a-InGaZnO4 cooled at a rate of 270 × 10¹² K/s, O atom (bonded to 2 In and 1 Ga; 3.93 Å from the defect) at an O vacancy holding one H (charge +1; as H on metal; the missing O was bonded to 1 In and 3 Zn; nearest metals Zn at 1.9 Å, Zn at 1.9 Å, Zn at 2.3 Å, In at 2.4 Å and Ga at 3.6 Å) by LAK on r2SCAN geometries (remark: such values missed their lab check; a learned potential made the glass) -> ¹⁷O quadrupolar coupling constant C_Q 4.64 MHz